Computed values

RuPdNiSi₆ in I4mm, #107 was studied in GGA-PBE, where its density equals 5.384 g/cm³, its mean distance to the nearest neighbour equals 2.404 Å, its lattice constant a equals 3.913 Å, its lattice constant c equals 17.51 Å and its mean distance from the Pd site to its 8 nearest neighbours equals 2.514 Å.

Experimentally, Cu (Fm-3m) has a shear modulus of 44 GPa (approximate), a Young's modulus of 130 GPa (soft), a C11 of 170 GPa (fcc, single crystal, listed beside 0 K calculations) and a C12 of 121 GPa (single crystal, 300 K). Cu (copper) was studied in optB86b-vdW, where its density of states at the Fermi level equals 0.298 states/eV per atom, its mean Fermi velocity equals 11.09 10⁵ m/s, its shear modulus (Hill average) equals 53.44 GPa, its Young's modulus (Hill average) equals 143.3 GPa, its elastic constant C11 equals 187.1 GPa and its elastic constant C12 equals 132.2 GPa.